1. bare Si(100) p(2×2) surface with tilted dimers, Si atom (in H8NSi3; bonded to 3 H and N; Si-N 1.75 Å) of reacted trisilylamine (split into H8NSi3 (on Si) and H (on Si)), coverage 0.85 × 10¹⁴ cm⁻²: r2SCAN ΔSCF on r2SCAN+rVV10 geometries (remark: its lab check passed, but had no case like this; other products may be lower) core-level Si 2p3/2 binding energy (from the vacuum level of the adsorbate-free surface, calibrated to one measured line) 106.67 eV, core-level Si 2p3/2 binding-energy shift (relative to the substrate's own line) 2.42 eV, initial-state part of the Si 2p3/2 shift (relative to the substrate's own line) 0.52 eV, final-state (screening) part of the Si 2p3/2 shift (relative to the substrate's own line) 1.90 eV
2. monoclinic ZrO2 (P21/c), C on O's site, charge -1, spin 1/2, on the O site with 4 Zr at a mean 2.21 Å, about C1 symmetry, nucleus: O with 3 Zr at 2.05 to 2.17 Å, 2.96 Å from the atom with the most spin: r2SCAN on HSE06 geometries (remark: this charge is never the stable one; in a test radical the isotropic part was over 25% off the all-electron value) isotropic ¹⁷O hyperfine coupling a -7.59 MHz, axial ¹⁷O hyperfine coupling b (A∥ = a + 2b) -3.71 MHz
3. chlorine incorporated in place of oxygen in an amorphous oxide of In, Ga and Zn in the atomic ratio 1:2:1, charge +1, as a chloride ion, with Cl bonded to Zn at 2.17 Å, Ga at 2.24 Å: r2SCAN (remark: a learned potential made the glass) highest harmonic wavenumber of the defect's atoms, with the host held 318 cm-1, Bader charge of that Cl -0.59 e
4. acetic acid adsorbed on amorphous SiO2 with 4.1 F per nm², coverage 0.69 per nm², intact: rev-vdW-DF2//r2SCAN+rVV10 (remark: not checked against measurements; one small patch, and a learned potential made the glass; the surface is metastable, as it has a lower form) adsorption energy (negative if bound) -0.51 eV
5. gas-phase reaction PH2(NiPr2) → PH + HNiPr2: transition-state theory on ωB97M-V//PBE0-D3(BJ) (remark: not checked against measurements; the products need a change of spin) log10 of the high-pressure rate constant in s⁻¹ (200 °C) -10.8, log10 of the high-pressure rate constant in s⁻¹ (300 °C) -6.5, log10 of the high-pressure rate constant in s⁻¹ (400 °C) -3.5
6. GaAs (space group F-43m) doped with 8.1×10²⁰ cm⁻³ Be occupying 3.7% of the Ga sublattice, neutral dopants in a periodic supercell, undoped r2SCAN lattice parameters, without SOC: TASK on r2SCAN geometries (remark: the same calculation in HSE06 missed its lab check) computed change in the band gap (undoped host with as many holes in jellium) 0.009 eV, rise of the absorption edge (undoped host with as many holes in jellium) 0.473 eV, optical effective mass (undoped host with as many holes in jellium) 0.406 m_e, unscreened plasma energy (undoped host with as many holes in jellium) 1.66 eV
7. RuCl2(CO)3* + AlH2* → RuCl(CO)3* + AlH2Cl* on Ru(0001): rev-vdW-DF2 (remark: this method missed its lab check; the barrier may be too low, as DFT didn't follow the whole path) activation barrier from the separately adsorbed reactants 0.25 eV
8. m-hafnium(IV) oxide, Sr_Hf-N_O, q = +2, 3-coordinate O site, point group C1: RPBE at r2SCAN's lattice bond length N-O (the shortest at the defect, 96-site cell, one k-point) 1.339 Å